DFT results

BiY6As2P3 [C2/m]
functional: DFT (r2SCAN)
density of states at the Fermi level with spin-orbit coupling: 0.11 per eV per atom

sodium copper tin bromide (Na2CuSnBr6) [R3]
functional: r2SCAN+rVV10
density of states at the Fermi level with spin-orbit coupling: 0.22 per eV per atom